First-principles data

Task: estimate the PET-OMat-S (machine-learned potential) result for a (001) slab of Sc5Co2 [C2/c] (d_slab = 9.5 Å).
Answer: specific surface energy 1.3 J m-2

Q: What does DFT-r2SCAN give for a (11-20) slab of ZrNbRuC [P-6m2] (d_slab = 7.8 Å)?
A: The specific surface energy is 2.2 J m-2.

Task: estimate the DFT-HSE06 result for a (10-10) slab of Zr3FeAl3Si2 [P-62m] (d_slab = 5.7 Å) (remark: doubtful: it includes the strain energy of another functional's geometry).
Answer: specific surface energy 1.7 J m-2

Q: What does DFT-HSE06 give for a (001) slab of YRuO3 [Pnma] (d_slab = 10.2 Å) (remark: doubtful: it includes the strain energy of another functional's geometry)?
A: The specific surface energy is 1.7 J m-2.

Q: What does MACE-MPA-0 (machine-learned potential) give for a (110) slab of Ta3Ru [Fm-3m] (d_slab = 4.5 Å)?
A: The specific surface energy is 2.4 J m-2.

Task: estimate the DFT-PBEsol result for the (010) surface of RbLiCdS2 [C2/m] (8.4 Å film).
Answer: specific surface energy 0.4 J m-2

Task: estimate the DFT-PBEsol result for a (10-11) slab of Ru4Rh [P-3m1] (d_slab = 9.3 Å).
Answer: specific surface energy 3.4 J m-2

Q: What does DFT-HSE06 give for a (100) slab of V8Au [I4/mmm] (d_slab = 13.3 Å) (remark: doubtful: it includes the strain energy of another functional's geometry)?
A: The specific surface energy is 3.0 J m-2.

Q: What does PET-OMAD-S (machine-learned potential) give for a (100) slab of Ba2HfSe4 [I4/mmm] (d_slab = 12.8 Å)?
A: The specific surface energy is 0.4 J m-2.

Task: estimate the DFT-HSE06 result for the (100) surface of Cs2YbCl4 [I4/mmm] (5.3 Å film).
Answer: specific surface energy 0.1 J m-2

Task: estimate the HSEsol result for a (11-20) slab of EuCdPb [P63mc] (d_slab = 5.0 Å) (remark: doubtful: it includes the strain energy of another functional's geometry).
Answer: specific surface energy 0.8 J m-2

Q: What does DFT-r2SCAN give for the (001) surface of CoPd2 [Immm] (12.1 Å film)?
A: The specific surface energy is 1.7 J m-2.

Q: What does DFT-HSE06 give for a (11-20) slab of PdPt2NiGe2 [P3m1] (d_slab = 4.0 Å) (remark: doubtful: it includes the strain energy of another functional's geometry)?
A: The specific surface energy is 1.5 J m-2.

Q: What does DFT-PBEsol give for a (001) slab of SrCuBiS3 [P21/m] (d_slab = 8.4 Å)?
A: The specific surface energy is 0.4 J m-2.

Task: estimate the DFT-HSE06 result for a (100) slab of SrMg2Sn2 [P4/nmm] (d_slab = 7.1 Å) (remark: doubtful: it includes the strain energy of another functional's geometry).
Answer: specific surface energy 0.6 J m-2

Q: What does DFT-HSE06 give for the (11-20) surface of YNiAl4Ge2 [R-3m] (6.1 Å film) (remark: doubtful: it includes the strain energy of another functional's geometry)?
A: The specific surface energy is 1.4 J m-2.